DFT results

[MACE-MPA-0 (machine-learned potential)] niobium hafnium oxide (Nb3HfO8) (space group No. 71): bulk modulus K = 222 GPa